the transition state of the gas-phase ligand exchange Ir(acac)3 + AlH3 → IrH(acac)2 + AlH2(acac), singlet path; acac: acetylacetonate / ωB97X-D3(BJ) / length of the forming Al–O bond: 2.39 angstrom / Al–O Mayer bond order (forming bond): 0.16